DFT results

According to harmonic transition-state theory on r2SCAN+rVV10//rev-vdW-DF2, the reaction RuCp2* → Ru(Cp)* + (Cp)* on Ru(0001) precovered with 10.1 O per nm² (1.59 nm² cell) (remark: the same calculation in rev-vdW-DF2 missed its lab check on clean surfaces' barriers; DFT didn't follow the whole path; may be too fast, as any rise to the separated fragments isn't counted) has a base-10 logarithm of the reaction probability per incident gas molecule at 300 °C, if not blocked by the layer of -10.8. At the harmonic transition-state theory on RPBE//rev-vdW-DF2 level, the reaction MoO2Cl2* → MoOCl2* + O* on Mo(110) precovered with 5.3 H per nm² (1.12 nm² cell) (remark: may be too fast, as any rise to the separated fragments isn't counted) shows a base-10 logarithm of the reaction probability per incident gas molecule at 300 °C, if not blocked by the layer of 0.0.